Task: estimate the r2SCAN+D3(BJ)+SOC result for the neutral V_Ge defect in tetragonal Si₃C₂Ge in P-4m2 (48 atoms per supercell) (remark: doubtful).
Answer: density of states within about 0.4 eV of the Fermi energy 0.154 states/eV per atom

Task: estimate the r2SCAN+rVV10 result for tetragonal Ca₂Au₃Ga₄Al in P-4m2.
Answer: density of states within about 0.4 eV of the Fermi energy 0.389 states/eV per atom

Task: estimate the DFT (PBEsol) result for the trigonal LaCu₂InO₄(11-20) surface in P-3m1 (9.0 Å thick layer).
Answer: calculated bandgap energy 0.6 eV

Task: estimate the HSE06 hybrid DFT result for orthorhombic BaSrMg₂In₆ in C222.
Answer: volume per atom 29 Å3/atom

Task: estimate the r2SCAN meta-GGA result for the neutral V_Hf defect in cubic HfZrCr₄ in F-43m (24 atoms per supercell).
Answer: average outward relaxation of the first-neighbor shell around the defect -0.001 angstrom and largest displacement of a host atom 0.155 angstrom

Task: estimate the DFT (PBEsol) result for P substituting for Se in Ge3SeTe2 in P3m1 (1 in 4).
Answer: energy of substitution 0.8 eV

Task: estimate the MACE-MPA-0 (machine-learned potential) result for tetragonal Pd₂Zn₅ in P4/mbm.
Answer: elastic stiffness constant C44 27.89 GPa, Poisson's ratio (Voigt–Reuss–Hill average) 0.328, isotropic aggregate V_P 4.301 km/s, transverse acoustic velocity v_T in polycrystalline form 2.176 km/s and θ_D from the mean sound velocity 291.4 K

Q: What does BEEF-vdW give for monoclinic Ru₂O₅ in C2/m?
A: The E_f is -0.8 eV atom⁻¹.

Task: estimate the HSE06 hybrid DFT result for the Ca_Ba defect (8-fold site) in monoclinic barium orthotitanate in P2₁/c (sublattice concentration 1/8).
Answer: a-axis lattice constant 6.094 angstrom, b lattice parameter 7.618 angstrom, cell length c 11.88 angstrom, doped-site bond distance d_avg, averaged over the 8 nearest neighbours 2.710 angstrom and volumetric strain based on volume per atom -2.860 %

Task: estimate the DFT (PBEsol) result for the Te_Br defect in monoclinic Ba₂HgO₂Br₂ in C2/m (sublattice concentration 1/8).
Answer: energy of substitution 2.9 eV

Q: What does SevenNet-l3i5 (machine-learned potential) give for triclinic Ga₇Al₇O₁₂F₂ in P-1 (short dopant–dopant distance)?
A: The defect pairing energy (negative when pairing is favourable) is 0.022 eV.

Q: What does HSE06 hybrid DFT give for Pd2Au2AgCu2 in C2/m?
A: The density of states within about 0.4 eV of the Fermi energy is 0.229 states/eV per atom.

Task: estimate the r2SCAN meta-GGA result for the orthorhombic Rh₂Si(100) surface in Pnma (5.4 Å thick layer).
Answer: surface energy 2.3 J/m^2

Q: What does r2SCAN+SOC give for the (100) surface of PtTe5 in Cmmm (8.2 Å film) (remark: doubtful)?
A: The density of states within about 0.2 eV of the Fermi energy is 0.610 states/eV per atom.

Task: estimate the HSE06 hybrid DFT result for monoclinic BaPdO₃ in C2/m (remark: doubtful: it includes the strain energy of another functional's geometry).
Answer: E_f -1.5 eV atom⁻¹

Q: What does DFT (PBEsol) give for monoclinic Hg₅SeTe₄ in Cm (remark: doubtful: it relaxed to a cell whose proportions differ from the given one's by over 8%)?
A: The E_f is -0.2 eV atom⁻¹.

Q: What does DFT (PBEsol) give for the Hf_Ti defect in tetragonal TiV₂N in P4/nmm (sublattice concentration 1/8)?
A: The energy of substitution is 0.4 eV.

Task: estimate the DFT-LDA result for the Sr_Ba defect (next to 6 Ba, 3 Pt and 4 Si) in orthorhombic Ba₂PtSi in Amm2 (sublattice concentration 1/16) (remark: doubtful: it includes the strain energy of another functional's geometry).
Answer: energy of substitution 0.0 eV

Q: What does r2SCAN meta-GGA give for the Zn_Al defect (next to 1 Ag, 6 Al and 5 Cu) in monoclinic Ag₃Cu₂Al₅ in Cm (sublattice concentration 1/15)?
A: The a-axis lattice constant is 9.897 angstrom, the b lattice parameter is 2.854 angstrom, the cell length c is 10.78 angstrom, the doped-site bond distance d_avg, averaged over the 12 nearest neighbours is 2.740 angstrom and the volumetric strain based on volume per atom is -0.426 %.

Task: estimate the r2SCAN+D3(BJ) result for a 2D form of monoclinic TaSnSe₄ in C2/m (1-layer slab).
Answer: mean nearest-neighbour distance 2.616 angstrom, thickness excluding van der Waals radii 3.085 angstrom, a-axis lattice constant 3.665 angstrom and b lattice parameter 6.739 angstrom

Q: What does DFT (PBEsol) give for the monoclinic Ag₂TeS₃(010) surface in Cc (17.0 Å thick layer)?
A: The ionisation energy is 5.0 eV.

Q: What does r2SCAN+D3(BJ)-ATM give for the monoclinic Cu₂ZrS₃(110) surface in C2/m (10.9 Å thick layer)?
A: The calculated lowest direct bandgap is 0.944 eV.

Q: What does DFT (PBEsol) give for the hexagonal CaHgSn(10-10) surface in P6₃mc (8.3 Å thick layer)?
A: The density of states within about 0.2 eV of the Fermi energy is 0.643 states/eV per atom.

Q: What does r2SCAN meta-GGA give for CeAg2In in Fm-3m?
A: The net magnetization is 0.3 μB/atom.